Calculated properties

With PBEsol on r2SCAN+rVV10 geometries, we obtain for defective SrZrO3 in the perovskite structure with 1 O vacancy and 2 Zr-site In per 8 f.u. (unstressed, most stable arrangement identified, Pm space group, pseudo-cubic notation with a ≤ b ≤ c) (remark: not checked against measurements) a ⟨Z*_aa⟩ of Sr of 2.50 e, a mean Born effective charge Z*_bb of Sr of 2.46 e, an average Born effective charge of Sr along the c axis of 2.48 e, a ⟨Z*_aa⟩ of Zr of 5.90 e, a mean Born effective charge Z*_bb of Zr of 5.77 e and an average Born effective charge of Zr along the c axis of 5.73 e.

With PBEsol on r2SCAN+rVV10 geometries, we obtain for Ruddlesden-Popper Sr4Ti3O10 with 1 Sr replaced by La and 1 Ti replaced by Sc per 2 formula units (lowest-energy arrangement found, stress-free, in P1, axes from the undistorted RP structure with a ≤ b) (remark: not checked against measurements; the Ruddlesden-Popper cell can't hold tilts that may lower it) a ⟨Z*_aa⟩ of Sr of 2.46 e, a mean Born effective charge Z*_bb of Sr of 2.43 e, an average Born effective charge of Sr along the c axis of 2.74 e, a ⟨Z*_aa⟩ of La of 3.97 e, a mean Born effective charge Z*_bb of La of 4.45 e and an average Born effective charge of La along the c axis of 3.96 e.